{"compound": "NaNbO3", "space_group": "R-3", "method": "r2SCANh", "ion-clamped dielectric constant": 3.59, "lowest optical phonon frequency at Γ [cm^-1]": 32, "wavenumber of the highest vibrational mode at the Brillouin zone center with TO–LO splitting [cm^-1]": 828}
{"compound": "alpha-beryllium oxide", "method": "DFT (r2SCAN)", "ion-clamped dielectric constant": 2.95, "lowest optical phonon frequency at Γ [cm^-1]": 340, "wavenumber of the highest vibrational mode at the Brillouin zone center with TO–LO splitting [cm^-1]": 1112, "average frequency ω_avg of the polar lattice vibrations [cm^-1]": 720, "experiment": "electronic permittivity = 3 (alpha, 300 K, approximate)"}
{"compound": "RbLiSi₂Te₃", "space_group": "R3c, rhombohedral", "method": "DFT (r2SCAN)", "ion-clamped dielectric constant": 6.52, "lowest optical phonon frequency at Γ [cm^-1]": -6, "wavenumber of the highest vibrational mode at the Brillouin zone center with TO–LO splitting [cm^-1]": 339}
{"compound": "sodium antimony disulfide (NaSbS₂)", "space_group": "R3̄m, rhombohedral", "method": "DFT (r2SCAN)", "ion-clamped dielectric constant": 8.73, "lowest optical phonon frequency at Γ [cm^-1]": 18, "wavenumber of the highest vibrational mode at the Brillouin zone center with TO–LO splitting [cm^-1]": 287, "average frequency ω_avg of the polar lattice vibrations [cm^-1]": 18}
{"compound": "Mg(BF4)2", "space_group": "P-3m1", "method": "DFT (r2SCAN)", "ion-clamped dielectric constant": 1.78, "lowest optical phonon frequency at Γ [cm^-1]": 24, "wavenumber of the highest vibrational mode at the Brillouin zone center with TO–LO splitting [cm^-1]": 1319}
{"compound": "CaGe2(BO3)2", "space_group": "R-3", "method": "hybrid DFT (HSE06)", "ion-clamped dielectric constant": 3.05, "lowest optical phonon frequency at Γ [cm^-1]": 77, "wavenumber of the highest vibrational mode at the Brillouin zone center with TO–LO splitting [cm^-1]": 1381}
{"compound": "TiWO5", "space_group": "P4/nmm", "method": "hybrid DFT (HSE06)", "ion-clamped dielectric constant": 4.22, "lowest optical phonon frequency at Γ [cm^-1]": 46, "wavenumber of the highest vibrational mode at the Brillouin zone center with TO–LO splitting [cm^-1]": 1055, "birefringence in the static limit": 2.73, "ω_min of the polar optical modes [cm^-1]": 211}
{"compound": "molybdenum ditelluride (MoTe₂)", "space_group": "R3m, rhombohedral", "method": "HSE06+D3", "ion-clamped dielectric constant": 16.60, "lowest optical phonon frequency at Γ [cm^-1]": 131, "wavenumber of the highest vibrational mode at the Brillouin zone center with TO–LO splitting [cm^-1]": 314, "experiment": "MoTe2 (2H, P63/mmc): electronic permittivity = 8.4 (along c, from reflectance at 1.6 um, at liquid-nitrogen temperature)"}